Simulation summary

orthorhombic Sn4AuSb [Cmcm, #63] / r2SCAN / resistivity times mean free path along worst axis: 23.9 ×10⁻¹⁶ Ω m²
orthorhombic CuIr2Mg5 [Pbam, #55] / r2SCAN / resistivity times mean free path along worst axis: 22.3 ×10⁻¹⁶ Ω m²
triclinic AgCu3 [P-1, #2] / r2SCAN / resistivity times mean free path along worst axis: 8.64 ×10⁻¹⁶ Ω m²
Pd9AgZn2 [P4/mmm] / r2SCAN / resistivity times mean free path along worst axis: 10.3 ×10⁻¹⁶ Ω m²